We ran optB86b-vdW on Al<sub>16</sub>As<sub>15</sub>PS<sub>48</sub> (space group Cm) and found that its cell volume per atom is 21 Å^3/atom.
When LiVO<sub>3</sub> (space group P-1) is calculated with HSE06, the HSE06 bulk modulus is 43 GPa, the modulus of rigidity from HSE06 is 20 GPa and the Young's modulus calculated with HSE06 is 52 GPa.
We ran r²SCAN on Cu<sub>4</sub>CdP<sub>10</sub> (space group R3m) and found that its incompressibility is 45 GPa.
When CaCrO4 (space group I41/amd) is calculated with HSE06, the calculated bandgap energy is 3.7 eV.
When TbCuW<sub>2</sub>O<sub>8</sub> (space group P-1) is calculated with r²SCAN, the E<sub>form</sub> is -2.5 eV atom⁻¹.
When α-NaVO<sub>3</sub> (space group C2/c) is calculated with TASK, the calculated direct–fundamental bandgap difference (TASK) is 0.02 eV.
We ran r2SCAN+rVV10 on Au3SbSe2S2 (space group C2) and found that its net spin moment is 0.0 Bohr magnetons per atom.
We ran RPBE on TiNb<sub>2</sub>C<sub>3</sub> (space group Immm) (slab: large) and found that its ΔE_H (RPBE) is 0.17 eV, its OH adsorption energy (RPBE) is -0.081 eV and its RPBE adsorption energy of H relative to that of OH is 0.25 eV.